crystal	system	functional	remark	Al–N distance in the transition state, breaking bond [Å]	magnitude of the imaginary vibrational wavenumber at the saddle point, slab kept rigid [1/cm]	Bader charge on the adsorbate in the transition state (net) [e]	zero-point energy correction to the forward activation energy [eV]
reaction Al(CH3CH(CH2)CH3)(Me-amd)* → Al(CH3CH(CH2)CH3)* + Me-amd* on Al/Cu-terminated η2-CuAl(001) (axes b < c < a)	Me-amd: N,N'-dimethylacetamidinate	rev-vdW-DF2	a much lower path may exist	2.63	56	-0.41	0.00